Simulation summary

1. Nb (I4/mmm), neutral Nb interstitial, under +1.5% of biaxial strain in the (001) plane, 32-atom cell, from the pure elements: PET-OMat-S (machine-learned potential) formation energy E_f 5.3 eV